α-quartz SiO2(10-10) with 7.6 vicinal silanols per nm², band of the symmetric C-H stretch of CH3 bonded to Si (3 modes per cell) at the reacting site after the step O-H* + SiMe3(NMe2) → O-SiMe3* + HNMe2, 1.3 nm² cell by rev-vdW-DF2 (remark: the product may have lower forms) => average length of the stretching bonds 1.103 Å